Simulation summary

Within MS-PBEl, a Si_Sb center (next to 4 Ga) in ordered Ga0.6Al0.4P0.6Sb0.4 in R3m, rhombohedral (on 1 of 8 sublattice sites) is found to have a density of states within about 0.4 eV of the Fermi energy of 0.072 states/eV per atom.
The (100) surface of MgAl2GeO6 in C2/c, monoclinic (thickness t = 7.9 Å) was studied in r²SCAN (remark: doubtful: it includes the strain energy of another functional's geometry), where its surface energy σ equals 0.42 J m-2.
A neutral Li interstitial in KLiZnTe2 in I-4m2 (25-atom cell, from the pure elements) was studied in LDA (remark: doubtful: it includes the strain energy of another functional's geometry), where its formation energy equals 0.56 eV.
Within HSE03, the (11-20) surface of cesium copper antimonide Cs5CuSb2 in R-3m, rhombohedral (thickness t = 9.5 Å) is found to have a calculated smallest valence-to-conduction band gap at the same k-point of 0.437 eV.
intermetallic Co3Ni3Cu in P6_3/m, hexagonal was studied in r2SCAN+rVV10 (remark: doubtful: it includes the strain energy of another functional's geometry), where its formation enthalpy equals 0.05 eV atom⁻¹.
A neutral Vac_Sc center (next to 2 C and 1 N) in Sc4CNSe2 in P2/m, monoclinic (32 atoms per supercell, pure elements as reference) was studied in r2SCAN-L (remark: doubtful: it includes the strain energy of another functional's geometry), where its formation energy equals 3.83 eV.
A neutral Au_Ga center in yttrium gold gallium oxide Y4AuGaO in P2_1/m, monoclinic (28 atoms per supercell, pure elements as reference) was studied in PBEsol, where its formation energy equals -0.30 eV.
intermetallic WCr5 in C2/m, monoclinic was studied in PET-OMat-S (machine-learned potential), where its atomic volume equals 12.4 Å3/atom.
A neutral H_i center in vanadium molybdenum nitride VMo3N4 in P-6m2, hexagonal (32 atoms per supercell) was studied in PBEsol+DMFT, where its maximum long-time d-shell magnetic moment in the paramagnetic phase equals 0.085 μB and its largest instantaneous d-shell magnetic moment equals 1.665 μB.
Within HSE06, the (010) surface of lanthanum yttrium scandium oxide LaY2ScO6 in Cm, monoclinic (thickness t = 3.7 Å) is found to have a mean distance to the closest neighbouring atom of 2.096 Å, a geometric slab thickness excluding atomic radii of 2.821 Å and a shortest interatomic distance d_min of 1.935 Å.
The (11-20) surface of InSiO3 in P-31m (9.5 Å film) was studied in mBEEF, where its electron affinity χ equals 4.67 eV.
intermetallic ScNbPt2Sn2 in Pmn2_1, orthorhombic was studied in PET-OMat-S+D3(BJ) (machine-learned potential), where its minimum optical phonon frequency ω_min at the Γ point (imaginary modes negative) equals 68.03 1/cm.